Simulation summary

hexagonal BaZnOPo (P6_3mc) / TASK / mean electron mass 0.17 m_e